First-principles data

With PW91, we obtain for rhombohedral AlLa$_{2}$Pt$_{3}$ (R$\bar{3}$m, rhombohedral) (remark: doubtful: it includes the strain energy of another functional's geometry) a mixing energy relative to LaAl$_{2}$ and LaPt$_{2}$ in the Fd$\bar{3}$m structure of -130.1 meV/atom.